yttrium carbodiimide (R-3c), La(Y) by r²SCAN with HSE06 band edges -> E(0/2-) - E_VBM 4.63 eV, E_CBM - E(0/2-) 0.60 eV
intermetallic MnCoAl2 (P4/mmm), (1 1 0)-oriented surface, top layer 2 Al, then MnCo and, on the other side, top layer MnCo, then 2 Al by r²SCAN -> surface energy γ̄ (mean of top and bottom surfaces) 2.32 J/m^2, mean direction-averaged surface stress (tensile positive) 1.7 N/m